Computed values

crystal & system & theory & remark & result \\
\hline
Ag_6 on O-terminated TiN(111), O filling every site of the next N layer & most stable 3D or vertical isomer & r2SCAN+rVV10 & an idealized termination & shortest Ag-Ag distance in the cluster 2.69 Å; d_min(O_surf) 2.25 Å; Bader net charge on the supported cluster (positive = electron-deficient) 1.41 e; total Hirshfeld spin moment of the cluster 0.0 μ_B; cluster adhesion energy referenced to the unrelaxed gas-phase cluster in its supported shape (positive means bound) 3.53 eV \\
Ag_3 cluster on the clean distorted cubic TaN(100) surface & most stable 3D or vertical isomer & DFT (PBEsol) & a soft, vacancy-free slab, unlike the real crystal & shortest Ag-Ag distance in the cluster 2.58 Å; d_min(N_surf) 2.22 Å; Bader net charge on the supported cluster (positive = electron-deficient) -0.36 e; total Hirshfeld spin moment of the cluster 0.0 μ_B; cluster adhesion energy referenced to the unrelaxed gas-phase cluster in its supported shape (positive means bound) 3.04 eV \\